DFT results

Q: What does HSE03 give for neutral Ti on the W site (Ti_W) in TiWHf2C4 (space group R3m) (periodic cell with 32 atoms)?
A: The electronic density of states near the Fermi level (within about 0.4 eV) is 0.184 states/eV per atom.

Task: estimate the PBEsol result for a Co-for-Cr substitution (Co_Cr) (14-fold site) in Cr3MoV4 (space group Pmmm) (1 out of 12).
Answer: electronic density of states near the Fermi level (within about 0.4 eV) 0.843 states/eV per atom

Task: estimate the r2SCAN result for W2Ta3N5 (space group P-6m2).
Answer: electronic density of states near the Fermi level (within about 0.4 eV) 0.358 states/eV per atom

Task: estimate the r2SCAN result for the neutral Cu vacancy (V_Cu) in Cu2Pt9Ta (space group P4/mmm) (periodic cell with 24 atoms).
Answer: electronic density of states near the Fermi level (within about 0.4 eV) 0.826 states/eV per atom

Q: What does EV93 give for InAu2 (space group Cmc21)?
A: The electronic density of states near the Fermi level (within about 0.4 eV) is 0.301 states/eV per atom.

Task: estimate the PBEsol result for the neutral Ni vacancy (V_Ni) (4-fold site) in Ni3IrGe2 (space group Pmc21) (periodic cell with 24 atoms).
Answer: electronic density of states near the Fermi level (within about 0.4 eV) 0.460 states/eV per atom

Task: estimate the r2SCAN result for ruthenia (space group P42/mnm).
Answer: electronic density of states near the Fermi level (within about 0.4 eV) 0.598 states/eV per atom

Q: What does PBEsol give for Mo4Al3TaNb8 (space group Pm-3m)?
A: The electronic density of states near the Fermi level (within about 0.4 eV) is 0.745 states/eV per atom.

Task: estimate the r2SCAN result for an Ir-for-Ru substitution (Ir_Ru) in RuCaSr2O6 (space group P21/c) (1 out of 4).
Answer: electronic density of states near the Fermi level (within about 0.4 eV) 0.298 states/eV per atom, spin polarisation in the vicinity of the Fermi level 97.31 %, net spin magnetization integrated over the cell 9 μB and highest spin magnetic moment among all atomic sites 1.278 μB

Q: What does M11-L give for a Si-for-Ge substitution (Si_Ge) in GaBaGe (space group P63/mmc) (25% Si doping)?
A: The electronic density of states near the Fermi level (within about 0.4 eV) is 0.474 states/eV per atom.

Q: What does N12 give for an Ag-for-Cu substitution (Ag_Cu) in Cu3Au (space group P63/mmc) (1 out of 18)?
A: The electronic density of states near the Fermi level (within about 0.4 eV) is 0.303 states/eV per atom.

Task: estimate the HSEsol result for a neutral W vacancy (site 1 of 5) in W5MoIr5Cu (space group Pm) (24-atom cell).
Answer: electronic density of states near the Fermi level (within about 0.4 eV) 0.573 states/eV per atom

Q: What does MS0 give for ZrNi4Ag (space group F-43m)?
A: The electronic density of states near the Fermi level (within about 0.4 eV) is 0.617 states/eV per atom.

Task: estimate the HISS result for La2AuGa7 (space group P-4m2).
Answer: electronic density of states near the Fermi level (within about 0.4 eV) 0.204 states/eV per atom

Task: estimate the HSE06 result for Al5W (space group P6322).
Answer: electronic density of states near the Fermi level (within about 0.4 eV) 0.147 states/eV per atom

Task: estimate the r2SCAN+rVV10 result for neutral Ni on the Ru site (Ni_Ru) (site 2 of 3) in Al4Ni3Ru3Nb2 (space group P1) (periodic cell with 36 atoms).
Answer: electronic density of states near the Fermi level (within about 0.4 eV) 0.543 states/eV per atom